| formula | system | method | remark | energy of reaction for passivation, atoms referenced to H$_{2}$ molecules, Fermi energy at midgap of a-In$_{3}$GaZn$_{2}$O$_{8}$ (negative = exothermic) [eV] |
|---|---|---|---|---|
| Sn_In with added H near the a-Al$_{2}$O$_{3}$/a-In$_{3}$GaZn$_{2}$O$_{8}$ interface | 6.6 Å into the a-In$_{3}$GaZn$_{2}$O$_{8}$ from interface 1 | HISS | one site in one model; not checked against measurements | -1.84 |